compound & symmetry & functional & remark & heat of formation [eV/atom] \\
\hline
C3Si3N8 & Pm & rSCAN & doubtful: it includes the strain energy of another functional's geometry & -0.10 \\